DFT results

* the reaction CH3CO* → CH3C* + O* on Ru(10-11): harmonic transition-state theory on r2SCAN+rVV10//rev-vdW-DF2 (remark: the same calculation in rev-vdW-DF2 missed its lab check on barriers) log10 k_fwd (s⁻¹) at 200 °C 7.3, log10 k_fwd (s⁻¹) at 300 °C 8.3, log10 k_fwd (s⁻¹) at 400 °C 9.0, base-10 logarithm of the per-site reverse rate constant in s⁻¹ at 300 °C and unit coverages -3.6
* reaction cod* → cyclo[CCH2CH2CHCHCH2CH2CH]* + H* on Rh(211), cod: 1,5-cyclooctadiene: harmonic transition-state theory on optB88-vdW//rev-vdW-DF2 (remark: the same calculation in rev-vdW-DF2 missed its lab check on barriers) log10 k_fwd (s⁻¹) at 200 °C 8.0, log10 k_fwd (s⁻¹) at 300 °C 8.8, log10 k_fwd (s⁻¹) at 400 °C 9.4, base-10 logarithm of the per-site reverse rate constant in s⁻¹ at 300 °C and unit coverages 6.9, log10 of the reactive sticking probability at 300 °C 0.0
* decomposition of surface-bound N(CH₃)₃ to surface-bound CH₃N(CH₂)CH₃ and hydrogen adatom on Mo(110): harmonic transition-state theory on optB88-vdW//rev-vdW-DF2 (remark: the same calculation in rev-vdW-DF2 missed its lab check on barriers) log10 k_fwd (s⁻¹) at 200 °C 6.9, log10 k_fwd (s⁻¹) at 300 °C 7.9, log10 k_fwd (s⁻¹) at 400 °C 8.6, base-10 logarithm of the per-site reverse rate constant in s⁻¹ at 300 °C and unit coverages 1.6, log10 of the reactive sticking probability at 300 °C 0.0